Calculated properties

compound & symmetry & theory & remark & result \\
\hline
rhombohedral Ba$_{3}$Pb$_{5}$S$_{8}$ & R3m & r²SCAN & - & cell volume per atom 29 A^3/atom \\
orthorhombic La$_{2}$O$_{2}$S & Amm2 & derived from G₀W₀@r²SCAN & - & calculated E$_{g}$ (G0W0) 4.37 eV \\
CaB2S4 & R-3 & HSE & - & calculated minimum vertical gap between the valence and conduction bands 3.88 eV; crystal density 2.12 g/cc; formation energy ΔE$_{cp}$ relative to the most competing phases 56 meV atom⁻¹ \\
ThRhBi & F-43m & r²SCAN & - & cell volume per atom 26 A^3/atom \\
cubic MgPdPb & F$\bar{4}$3m & r²SCAN & - & lowest plasma energy E$_{p}$ over electric-field directions 7.05 eV; flat-surface solar absorptance 26 %; −ε′/ε″ (633 nm) 2.98; 633 nm reflectivity 84 %; luminous transmittance in daylight (10 nm film) 65 %; difference in reflectivity between polarization directions at a wavelength of 633 nm 0 points \\
cubic CsNaZrF$_{6}$ & F$\bar{4}$3m & r²SCAN & - & cell volume per atom 19 A^3/atom \\
cubic LaLuCo$_{4}$ & F$\bar{4}$3m & a learned potential, Reuss's bound at 300 K, on a structure that the potential relaxed and DFT didn't & - & MLIP-predicted bulk modulus (Reuss average) at 300 K 94.6 GPa \\
Tc3O8F5 & P-1 & HSE & - & calculated bandgap 3.5 eV \\
Cs2CuScBr6 & Fm-3m & r²SCAN & - & magnetic moment 0.0 Bohr magnetons per atom \\
triclinic SbNF$_{8}$ & P1 & r²SCAN+D4 & - & formation energy per atom -1.7 eV atom⁻¹ \\
trigonal NaVMoO$_{6}$ & P3 & r²SCAN & - & crystal density 3.95 g/cc; cohesive energy per atom 5.44 eV atom⁻¹ \\
tetragonal Cs$_{2}$(N$_{3}$)Cl & I4/mmm & r²SCAN & - & magnetic moment 0.0 Bohr magnetons per atom \\
pyrargyrite (Ag3SbS3) & R3c & r²SCAN with independent particles and HSE06's gap, where absorption reaches 1 per μm & by direct transitions alone, 0.85 eV above the indirect gap & absorption onset (α = 1 μm⁻¹) 2.50 eV \\
hexagonal LaPdP & P6$_{3}$/mmc & r²SCAN+rVV10 & - & formation energy per atom -1.4 eV atom⁻¹ \\
Ti3C2Cl2 & P-3m1 & r²SCAN+rVV10, from the optical spectrum & - & intraband plasma frequency 3.16 eV \\
orthorhombic Cs$_{2}$(NO$_{2}$)Cl & Pmm2 & HSE06+D3 & - & calculated minimum vertical gap between the valence and conduction bands 4.08 eV; crystal density 3.85 g/cc; formation energy ΔE$_{cp}$ relative to the most competing phases 26 meV atom⁻¹ \\